{"compound": "Au2F6Ti", "space_group": "P-31m", "method": "DFT-HSE06", "remark": "doubtful: it relaxed to a cell whose proportions differ from the given one's by over 8%", "formation energy [eV per atom]": -2.11}
{"compound": "MgRhZn", "space_group": "I4mm", "method": "DFT-PBEsol", "Debye temperature derived from elastic moduli [K]": 370.5}
{"compound": "Ga4HfMo2Ti5", "space_group": "C2/m", "method": "DFT-PBEsol", "formation energy [eV per atom]": -0.44}
{"compound": "Sr4GeS5", "space_group": "I4", "method": "optB88-vdW", "average volume per atom [A^3/atom]": 26.8}
{"compound": "AsGaIn5N5", "space_group": "P3m1", "method": "DFT-PBEsol", "stiffness matrix element C33 [GPa]": 200.2, "stiffness matrix element C44 [GPa]": 20.48, "Poisson's ratio νH in the Hill approximation": 0.365, "Vickers hardness (empirical model) [GPa]": 5.052, "speed of sound (longitudinal, polycrystalline) [km/s]": 4.875, "shear sound speed (polycrystalline) [km/s]": 2.245}
{"compound": "BaO", "space_group": "P63/mmc", "method": "DD-RSH-CAM", "theoretical direct band gap [eV]": 4.962, "observed": "BaO (NaCl type, Fm-3m): smallest direct gap = 3.98 eV (single crystal, 2 K, direct gap at X point)"}
{"compound": "Ba2O7V2", "space_group": "C2/m", "method": "vdW-DF-C09", "average volume per atom [A^3/atom]": 17.2}
{"compound": "Cd2Hg2S5Zn", "space_group": "R3m", "system": "(0001) in-plane biaxial strain of -1.5%", "method": "PET-OMAD-S (machine-learned potential)", "frequency of the lowest Γ-point optical mode (negative values denote imaginary frequencies) [cm^-1]": 20.20}
{"compound": "Sc2InAl2N5", "space_group": "C2/m", "system": "-1% biaxial strain in the (001) plane", "method": "PET-OMat-S (machine-learned potential)", "average volume per atom [A^3/atom]": 10.5}
{"compound": "ordered GeS0.5Te0.5", "space_group": "Cm", "system": "under biaxial strain of +1.5% in the (100) plane, other dimensions fixed", "method": "DFT-PBEsol", "average nearest-neighbor distance ⟨dNN⟩ [angstrom]": 2.599, "shortest Ge nearest-neighbour distance [angstrom]": 2.492, "maximum first-shell Ge–neighbour separation r_max [angstrom]": 3.173}
{"compound": "orthorhombic N2SiZn", "space_group": "Pna2_1", "system": "[001], [100] shear strain component = +3.6%", "method": "PET-OMAD-S (machine-learned potential)", "E_strained − E_unstrained [meV per atom]": 3.638, "τ [GPa]": 3.192}
{"compound": "Ge2NbSb2Zr", "space_group": "P4mm", "system": "(001) in-plane biaxial strain of -2%", "method": "MACE-MPA-0 (machine-learned potential)", "E_strained − E_unstrained [meV per atom]": 14.96, "mean in-plane stress σ∥ (positive = tensile) [GPa]": -6.155}